1. reaction Co(CH3CH(CH3)NC(CH2)NCH(CH3)CH3)(iPr-amd)* → Co(iPr-amd)* + CH3CH(CH3)NC(CH2)NCH(CH3)CH3* on Si-terminated CoSi2(111), iPr-amd: N,N'-diisopropylacetamidinate: r²SCAN+rVV10//rev-vdW-DF2 (remark: the same calculation in rev-vdW-DF2 missed its lab check) transition-state energy relative to the adsorbed reactant 0.66 eV
2. tetragonal CaNi2Si2 in I4/mmm: RPBE (remark: not checked against measurements) ρ₀λ product along a (constant mean free path approximation) 9.10 ×10⁻¹⁶ Ω m², ρλ along the c axis at constant λ 11.3 ×10⁻¹⁶ Ω m², direction-averaged ρ₀λ product (constant mean free path approximation) 9.73 ×10⁻¹⁶ Ω m²
3. t-phase HfO2 (P42/nmc) with 6.25% Gd (cation-site basis) and 1.56% compensating O vacancies (O-site basis), stress-free, one quasi-random Hf30Gd2O63 cell: DFT (LDA) (remark: not checked against measurements; the cell is held, and may deform if free) direction-averaged optical permittivity 5.18
4. c-BN, H at an interstitial site complexed with a N vacancy defect (H_i–Vac_N), in its lowest form at each charge: DFT-HSE06 (remark: not checked against measurements) algebraically smallest eigenvalue of Pij, the elastic dipole tensor, in the 0 charge state (positive if the crystal expands) -7.1 eV, intermediate eigenvalue of the elastic dipole tensor in charge state 0 (positive for lattice expansion) -7.1 eV, largest principal value of the elastic dipole tensor in charge state 0 (positive for lattice expansion) 24.7 eV
5. CH2F2 adsorbed on H-terminated Si(111), with one H on each top Si atom, coverage 0.87 per nm², intact: r²SCAN+rVV10 shortest nonbonded C···H distance between adsorbate C and surface H 2.85 angstrom, largest-magnitude change in C-F bond length on adsorption (signed) 0.004 angstrom, largest-magnitude change in C-H bond length on adsorption (signed) 0.001 angstrom
6. SiO2(101) surface (α-cristobalite) bearing 4.9 OH/nm² as single silanols, reaction O-Zr(NMe2)3* + H2O → O-Zr(NMe2)2(OH)* + HNMe2 (co-reactant's ligand exchange; following O-H* + Zr(NMe2)4 → O-Zr(NMe2)3* + HNMe2; the grafted Zr is bonded to one O and one OH of the surface), 1.63 nm² cell: rev-vdW-DF2//r²SCAN+rVV10 (remark: not checked against measurements; includes a rearrangement after desorption; other bonds change too; the starting surface has a lower form) energy required to desorb the gaseous product 0.04 eV
7. amorphous Si2N2O with 1.7 NH2, 3.4 OH and 3.4 NH per nm², reaction O-H* + SiH4 → O-SiH3* + H2, 1.18 nm² cell, gas at 10 Pa: transition-state theory on r²SCAN+rVV10 (remark: this method missed its lab check on sticking probabilities; its edge-sharing tetrahedra may be unusually reactive; one patch of a glass that a learned potential made; the slab has a lower form) Arrhenius activation energy of the reaction from the adsorbed state at 250 °C 1.27 eV, log10 of the pre-exponential factor for the reaction from the adsorbed state in s⁻¹ at 250 °C 11.6, log k (base 10, k in s⁻¹) for the surface reaction from the adsorbed state at 250 °C -0.6, log10 of the back-reaction rate constant in s⁻¹ at 250 °C -7.5, log10 of the reactive sticking probability at 250 °C -13.2
8. 4H-SiC in P63mc, As on Si's site next to interstitial O, 4H polytype, charge 0, spin 1/2, on the quasi-cubic site of Si, about C1 symmetry, nucleus: C with 4 Si at 1.88 to 1.90 Å, 3.52 Å from the atom with the most spin: PBEsol on HSE06 geometries (remark: this charge is never the stable one; probably depends on the cell's size) ¹³C isotropic hyperfine parameter a_iso 35.8 MHz, axial component b of the carbon-13 hyperfine tensor (A∥ = a + 2b) 0.21 MHz, N↑ − N↓ in the atom's Voronoi cell 0.008 electrons